Computed values

Within PBE0-D3(BJ)/SMD//B3LYP-D4, the reaction of the HF$_2$⁻ anion with Si(OSiH$_3$)(OH)$_2$–OSiH$_3$ (model compound for SiO$_2$) that cleaves the Si–O linkage in water (6 further explicit waters, etchant at 1 mol/L, associative path) (remark: this method missed its lab check; the change with temperature is unreliable) is found to have a log10 of the reaction rate per bond in 1/s from the Eyring equation at 80 °C with 1 M etchant of 4.3.
the aqueous cleavage of the Si-Ge bond of SiH3-GeH3 (a cluster model of SiGe) by NH2O⁻ (3 further explicit waters, etchant at 1 mol/L, associative path) was studied in ωB97M-V/C-PCM//B3LYP-D4 (remark: this method missed its lab check; the change with temperature is unreliable; ωB97M-V's barriers for Ge and SiGe are far above those from measured etch rates), where its log10 of the reaction rate per bond in 1/s from the Eyring equation at 80 °C with 1 M etchant equals 5.9.
the aqueous cleavage of the Zr-O bond of Zr(OH)3-OZr(OH)3 (a cluster model of ZrO2) by H2O2 (keeping its O-O bond) (3 further explicit waters, etchant at 1 mol/L, a path on which the metal first binds the new group) was studied in LC-ωPBE-D3(BJ)/SMD//B3LYP-D4 (remark: this method missed its lab check; the change with temperature is unreliable; the metal has fewer neighbors than in many solids, so may react far more easily than its film; the metal may hold too few waters; ωB97M-V's barriers on metals are below measured ones; forms with a further bridge, which can be much lower, were left out), where its log10 of the reaction rate per bond in 1/s from the Eyring equation at 80 °C with 1 M etchant equals 4.9.
Within r2SCAN-D4/SMD//B3LYP-D4, the aqueous cleavage of the Si-N bond of SiF3-NHSiH3 (a cluster model of silicon nitride) by H3PO4 (4 further explicit waters, etchant at 1 mol/L, associative path) (remark: this method missed its lab check; the change with temperature is unreliable; another path, with a much lower barrier, may be taken instead; ωB97M-V's Si-N barriers are far below those from measured etch rates) is found to have a log10 of the reaction rate per bond in 1/s from the Eyring equation at 80 °C with 1 M etchant of 6.9 and a log10 of the reaction rate per bond in 1/s from the Eyring equation at 160 °C with 1 M etchant of 7.9.
neutral Ga–As bond hydrolysis in Ga(OH)$_2$(H$_2$O)–AsH$_2$ (GaAs cluster model) in water (3 further explicit waters, in pure water, hydrolysis) was studied in ωB97M-V/C-PCM//B3LYP-D4 (remark: this method missed its lab check; the change with temperature is unreliable; the metal has fewer neighbors than in many solids, so may react far more easily than its film; the metal may hold too few waters; ωB97M-V's barriers on metals are below measured ones), where its log10 of the Eyring rate constant per bond (s⁻¹) in pure water at 80 °C equals -0.6 and its log10 of the Eyring rate constant per bond (s⁻¹) in pure water at 160 °C equals 0.3.
the aqueous cleavage of the Si-N bond of Si(NH2)F2-NHSiH3 (a cluster model of silicon nitride) by HF with H3PO4 (3 further explicit waters, etchant at 1 mol/L, its parts already together, associative path) was studied in PBE0-D3(BJ)/SMD//B3LYP-D4 (remark: this method missed its lab check; the change with temperature is unreliable; probably overstates the barrier, as another protonated group would leave first; ωB97M-V's Si-N barriers are far below those from measured etch rates), where its log₁₀(k$_{TST}$/s⁻¹) per bond (80 °C, [preassociated etchant] = 1 M) equals 0.7 and its log₁₀(k$_{TST}$/s⁻¹) per bond (160 °C, [preassociated etchant] = 1 M) equals 3.1.
Within ωB97M-V/C-PCM//B3LYP-D4, the Si-O bond-breaking step in the aqueous etch of Si(CH$_3$)$_2$(OH)-OSiH$_3$ (low-k organosilicate glass cluster model) by two HF (3 further explicit waters, etchant at 1 mol/L, its parts already together, associative path) (remark: this method missed its lab check; the change with temperature is unreliable) is found to have a log₁₀(k$_{TST}$/s⁻¹) per bond (80 °C, [preassociated etchant] = 1 M) of -0.6.
the aqueous oxidation of the Si-Si bond of Si(OSiH3)(SiH3)(OH)-SiH3 (a cluster model of silicon with oxygen) by peracetic acid (3 further explicit waters, etchant at 1 mol/L, multistep oxidation) was studied in PBE0-D3(BJ)/SMD//B3LYP-D4 (remark: this method missed its lab check), where its log10 of the reaction rate per bond in 1/s from the Eyring equation at 25 °C with 1 M etchant equals 0.3.
Within LC-ωPBE-D3(BJ)/SMD//B3LYP-D4, F⁻ attack on the germanium model cluster GeH$_2$(GeH$_3$)-GeH$_3$ with Ge–Ge bond rupture in aqueous solution (2 further explicit waters, etchant at 1 mol/L, direct path with no adduct) (remark: this method missed its lab check; the change with temperature is unreliable; ωB97M-V's barriers for Ge and SiGe are far above those from measured etch rates) is found to have a log10 of the reaction rate per bond in 1/s from the Eyring equation at 80 °C with 1 M etchant of -11.5.
the Si-N cleavage reaction in the SiN_x wet etch by aqueous H$_3$PO$_4$ (model cluster Si(NHSiH$_3$)$_2$(NH$_2$)-NH$_2$) (3 further explicit waters, etchant at 1 mol/L, associative path) was studied in LC-ωPBE-D3(BJ)/SMD//B3LYP-D4 (remark: this method missed its lab check; the change with temperature is unreliable; rough, as its top isn't a saddle; ωB97M-V's Si-N barriers are far below those from measured etch rates), where its log10 of the reaction rate per bond in 1/s from the Eyring equation at 80 °C with 1 M etchant equals 9.6.
H$_3$PO$_4$ attack on a Ga(OH)$_2$(H$_2$O)-PH$_2$ cluster representing GaP with Ga–P bond rupture in aqueous medium (1 further explicit water, etchant at 1 mol/L, a path on which the metal first binds the new group) was studied in r2SCAN-D4/SMD//B3LYP-D4 (remark: this method missed its lab check; the change with temperature is unreliable; the metal has fewer neighbors than in many solids, so may react far more easily than its film; the metal may hold too few waters; ωB97M-V's barriers on metals are below measured ones), where its log10 of the reaction rate per bond in 1/s from the Eyring equation at 80 °C with 1 M etchant equals 6.2 and its log10 of the reaction rate per bond in 1/s from the Eyring equation at 160 °C with 1 M etchant equals 7.5.
Within r2SCAN-D4/SMD//B3LYP-D4, the aqueous cleavage of the Si-C bond of Si(OH)2-CH2 in the ring Si(OH)2CH2(SiH2CH2)2 (a cluster model of SiC or SiCO) by HF (3 further explicit waters, etchant at 1 mol/L, associative path) (remark: this method missed its lab check; the change with temperature is unreliable; a lower path may exist) is found to have a log10 of the reaction rate per bond in 1/s from the Eyring equation at 80 °C with 1 M etchant of -11.9.